Calculated properties

Within r²SCAN on r²SCAN+rVV10 geometries, intact adsorbed AlCl3 on α-cristobalite SiO2(101) with 4.9 single silanols per nm² (coverage 0.61 per nm²) is found to have a ΔE_vac relative to the adsorbate-free surface of 0.54 eV.